DFT results

- Zn$_{5}$S$_{4}$Te (R3m): M06 computed smallest direct gap 1.648 eV
- ScAs$_{3}$Te$_{6}$ (R3m): DD-r2SCANH computed smallest direct gap 0.753 eV
- MgPb5ZnTe7 (R3m), on the lattice of MgCd5ZnTe7: HSEsol computed smallest direct gap 0.939 eV
- MoCl$_{3}$ (R$\bar{3}$c): rSCAN computed smallest direct gap 1.857 eV
- SrBi2S4 (R-3m): r2SCAN+rVV10+SOC computed smallest direct gap 0.705 eV
- Rb$_{5}$NaO$_{2}$Te (P4/mmm): LAK computed smallest direct gap 0.718 eV
- Cs$_{2}$Sn$_{2}$BrCl$_{5}$ (Cm): DFT (PBEsol) computed smallest direct gap 2.476 eV
- Cl (P2$_{1}$/c), at 1.5 gigapascals: rVV10 computed smallest direct gap 1.810 eV
- Zr$_{2}$Ir$_{2}$BiSb (P$\bar{4}$m2): DFT (LDA) computed smallest direct gap 1.170 eV
- MgAu$_{2}$F$_{8}$ (C2/m), -4.5% (001) biaxial strain, out-of-plane dimension fixed: PBE0 computed smallest direct gap 4.618 eV
- YScN$_{2}$ (Cmmm): hybrid DFT (HSE06) computed smallest direct gap 1.131 eV, hole mass (harmonic mean over directions) 0.354 m_e
- MgCu$_{2}$SiTe$_{4}$ (I$\bar{4}$2m): hybrid DFT (HSE06) computed smallest direct gap 1.662 eV
- AgCdVSO3 (P1): r2SCANh computed smallest direct gap 3.090 eV
- AgZn$_{2}$GaTe$_{4}$ (I$\bar{4}$2m): evGW0@PBEsol computed smallest direct gap 1.617 eV
- RbKS5 (Cm): LC-ωPBE computed smallest direct gap 7.767 eV
- K2ZnO2 (I4/mmm): hybrid DFT (HSE06) computed smallest direct gap 3.464 eV
- LuSc$_{2}$InN$_{4}$ (Pmmm): hybrid DFT (HSE06) computed smallest direct gap 1.722 eV
- Na$_{2}$HfTeO$_{6}$ (R$\bar{3}$): hybrid DFT (HSE06) computed smallest direct gap 5.074 eV
- Cs2ZnSnTe4 (I-42m): hybrid DFT (HSE06) computed smallest direct gap 2.164 eV
- GaBP$_{2}$ (P$\bar{4}$m2), +2.4% (110) biaxial strain, out-of-plane dimension fixed: rSCAN computed smallest direct gap 1.049 eV
- CsYSe2 (R-3m), on the lattice of CsLaSe2: hybrid DFT (HSE06) computed smallest direct gap 3.417 eV
- In$_{3}$Ga$_{2}$Tl$_{2}$P$_{7}$ (R3m): hybrid DFT (HSE06) computed smallest direct gap 0.733 eV, hole mass (harmonic mean over directions) 0.152 m_e
- double perovskite K$_{2}$LiAlH$_{6}$: M06-2X computed smallest direct gap 6.461 eV
- RbRhSe2 (R3m): QSGW computed smallest direct gap 2.354 eV
- MgCdZn2S4 (I-42m), -1.5% uniaxial strain along [110]: hybrid DFT (HSE06) computed smallest direct gap 3.185 eV
- WSnO$_{4}$ (Pnna), +0.5% (001) biaxial strain: hybrid DFT (HSE06) (remark: doubtful: two programs disagree under PBEsol) computed smallest direct gap 2.456 eV; vs expt.: unstrained WSnO4 (β, cubic, P213): band gap 2.6 eV
- SnSi7 (R3m), -3% biaxial strain in the (0001) plane: revM06 computed smallest direct gap 2.474 eV
- CClF$_{3}$ (Cmc2$_{1}$), at 6 gigapascals: HSE06+D3 computed smallest direct gap 8.789 eV
- Ca$_{2}$Cd$_{3}$Se$_{4}$Te (Cm), +0.75% axial strain in the [100] direction: DFT (PBEsol) computed smallest direct gap 1.213 eV
- In2GaAl3As6 (P3m1): SOGGA computed smallest direct gap 0.319 eV
- Ga$_{2}$O$_{3}$ (P6$_{3}$/mmc): r2SCAN0 computed smallest direct gap 5.098 eV; vs expt.: Ga2O3 (β, monoclinic, C2/m): smallest direct gap 4.76 eV
- AgCdInS$_{3}$ (Cm): hybrid DFT (HSE06) computed smallest direct gap 1.275 eV